Computed values

HSE06 on r2SCAN geometries gives a Ga atom (neighbours O at 1.84, 1.85, 1.85 and 1.86 Å; nearest metal Zn at 3.11 Å; 4.58 Å from the defect) at an O vacancy (charge +1; the missing O was bonded to 2 In, 1 Ga and 1 Zn; nearest metals Ga at 1.7 Å, Zn at 2.0 Å, In at 2.5 Å, In at 2.9 Å and Ga at 3.2 Å) in a-InGaZnO₄ (low density, 5.53 g/cc) (remark: a learned potential made the glass; this form is never the stable one in HSE06) an atomic s spin population ρs in the PAW sphere of 0.006 electrons, an α minus β p-electron population in the atom's PAW sphere of 0.007 electrons and a d component of the site-projected spin magnetisation (PAW sphere) of 0.001 electrons.